Computed values

| Formula | Functional | log₁₀(p/cm⁻³) | Acceptor transition level relative to the VBM [eV] | log₁₀(solubility/cm⁻³) | Dopant supersaturation [eV] |
|---|---|---|---|---|---|
| BAs–40% BP solid solution with 10^19.7 cm⁻³ Be doping, grown at 900 °C (anion share 0.2) | VASP (PBEsol) | 19.70 | 0.0556 | 19.66 | 0.0183 |